Simulation summary

[r2SCAN] tetragonal CsIrPtSi₂ (I-4m2): magnetic moment = 0.00 μB/atom
[r²SCAN+rVV10] rhombohedral Hg₃Sc₂S₆ (R-3): magnetic moment = 0.00 μB/atom
[r²SCAN+rVV10] Rb2La2S3 (R-3m): magnetic moment = 0.00 μB/atom
[HSE06+D3] trigonal InNHCl (P-3m1): magnetic moment = 0.00 μB/atom
[r²SCAN+rVV10] hexagonal CsLuO₂ (P6₃/mmc): magnetic moment = 0.00 μB/atom
[r²SCAN+rVV10] NaGe3P3 (P4/m): magnetic moment = 0.00 μB/atom
[r2SCAN] monoclinic MgAl₂SiP₄ (Pc): magnetic moment = 0.00 μB/atom
[r2SCAN] Sc15Ga5Sn4 (Cmcm): magnetic moment = 0.00 μB/atom
[r2SCAN] Pd4Ag5 (I4/mmm): magnetic moment = 0.00 μB/atom
[r2SCAN] orthorhombic AlSi₂C₂N (Pmn2₁): magnetic moment = 0.00 μB/atom
[r²SCAN+rVV10] orthorhombic BaSc₂Se₄ (Pnma): magnetic moment = 0.00 μB/atom
[r2SCAN] triclinic Zn₁₇Ti₁₅N₃₂ (P1) (remark: the magnetic order is undecided): magnetic moment = 0.03 μB/atom
[r²SCAN+rVV10] orthorhombic NaLiAl₃SbTe₄ (Amm2): magnetic moment = 0.00 μB/atom
[HSEsol] triclinic Na₁₉Ag₄InGe₈Se₂₈ (P-1): magnetic moment = 0.00 μB/atom
[r2SCAN] hexagonal LaIr₅ (P6/mmm): magnetic moment = 0.00 μB/atom
[r2SCAN] tetragonal Ca₄HfO₄ (P4/nmm): magnetic moment = 0.00 μB/atom
[r²SCAN+rVV10] Nd3As4Se3 (Pm) (remark: 4f moments left out): magnetic moment = 0.00 μB/atom
[r2SCAN] monoclinic Y₅Ge₄Se₁₄ (C2/m): magnetic moment = 0.00 μB/atom
[r2SCAN] cubic Sr₈Ti₇SiO₂₄ (Pm-3m): magnetic moment = 0.00 μB/atom
[r²SCAN+rVV10] WTeSe (Pnnm): magnetic moment = 0.00 μB/atom
[r2SCAN] hcp Ag (P63/mmc): magnetic moment = 0.00 μB/atom
[r2SCAN] cubic NaAc₃GeS₃ (Pm-3m): magnetic moment = 0.00 μB/atom
[r2SCAN] orthorhombic Os₂GeSi₂ (Pbcn): magnetic moment = 0.00 μB/atom
[HSE06] Ba4Pb3TiO12 (R-3c): magnetic moment = 0.00 μB/atom
[r2SCAN] trigonal Na₂Mg₂Hf₄AgCdB₁₀ (P3m1): magnetic moment = 0.00 μB/atom
[r2SCAN] orthorhombic VCo₂B₄ (Immm): magnetic moment = 0.00 μB/atom
[HSE06] cubic GeTe₃O₈ (Ia-3): magnetic moment = 0.00 μB/atom
[r2SCAN] Ba2Th3CSb3 (P63/mcm): magnetic moment = 0.00 μB/atom
[r2SCAN] Ba12TiO8(O2)6 (P4/nmm): magnetic moment = 0.00 μB/atom
[r2SCAN] Sc6Ti6Ta4C15 (Im-3m) (remark: the magnetic order is undecided): magnetic moment = 0.03 μB/atom
[r2SCAN] zinc-blende cadmium telluride (F-43m): magnetic moment = 0.00 μB/atom
[r2SCAN] monoclinic TaNi₂Cu (C2/m): magnetic moment = 0.00 μB/atom